First-principles data

Crystal & Symmetry & System & Functional & Remark & Result \\
\hline
ordered VS$_{0.5}$Se$_{0.5}$Te & #156 & - & r2SCAN+rVV10 & - & DOS near E$_F$ (about ±0.2 eV) 0.666 states/eV per atom; spin polarization near the Fermi level 78.79 %; maximum local spin moment 1.439 μB \\
trigonal Al$_2$WO$_6$ & P-31m, no. 162 & external pressure of 10 GPa & r2SCAN & without LO-TO splitting & highest-frequency Γ mode without LO–TO splitting 919 cm⁻¹ \\
La6N2O2SeS3 & Cm & - & r2SCAN & - & one-third of the trace of the high-frequency dielectric tensor 5.666; long-wavelength refractive index n$_∞$ averaged over polarisation directions 2.380 \\
monoclinic AlBiO$_3$ & C2/m, no. 12 & - & r2SCAN & - & formation energy from the elements -2.23 eV atom⁻¹ \\